Computed values

We ran LDA on Co3Ga2Ge [Cmmm, No. 65] (+2.4% [100]/[001] shear strain) and found that its DOS near EF (about ±0.2 eV) is 0.509 states/eV per atom, its spin polarisation near the Fermi level is 35.26 % and its maximum local spin moment is 0.532 Bohr magnetons.
When Nb2Mn3Sn [R-3m, No. 166] is calculated with LDA, the DOS near EF (about ±0.2 eV) is 1.184 states/eV per atom, the spin polarisation near the Fermi level is 58.12 % and the maximum local spin moment is 1.198 Bohr magnetons.
We ran PBEsol on TaNi2 [Cmmm, No. 65] (lattice fixed to that of TaRh2) and found that its DOS near EF (about ±0.2 eV) is 1.372 states/eV per atom.
When SrPdP [I41md, No. 109] (uniaxially strained by -1% along [100]) is calculated with PBEsol, the DOS near EF (about ±0.2 eV) is 0.421 states/eV per atom, the elastic strain energy is 0.626 meV/atom and the uniaxial stress (tension positive) is -0.942 GPa.